DFT results

1. (100)-oriented orthorhombic Hf0.5Zr0.5O2 on amorphous SiO2, Zr atom (bonded to 1 N at 2.02 Å and 7 O at 2.12 to 2.54 Å; bonded to the added N; 1.4 Å into the orthorhombic Hf0.5Zr0.5O2 from the interface) at an O vacancy with added N (charge +1; 0.6 Å into the orthorhombic Hf0.5Zr0.5O2 from the interface) in a stack: HSE06 ΔSCF (remark: atoms' shifts narrowly missed their lab check; one small model of the interface; the alloy is an ordered stand-in; includes a wider rearrangement of the stack) Zr 3d core-level binding-energy shift relative to the mean line inside the defect-free orthorhombic Hf0.5Zr0.5O2 -0.31 eV